DFT results

- trigonal MgZn₇S₇Se (space group No. 156), in the CdZn₇S₇Se lattice: GW (G0W0@PBE) theoretical min. direct gap 3.022 eV
- AgPCO (space group P21/m): LDA electron effective mass m* 0.49 mₑ
- rhombohedral PbMnF₆ (space group No. 148): BEEF-vdW (remark: doubtful: it includes the strain energy of another functional's geometry) ΔEf -2.51 eV per atom
- orthorhombic TiRhAl₄ (space group No. 65): PBEsol cell volume per atom 18.1 Å³ per atom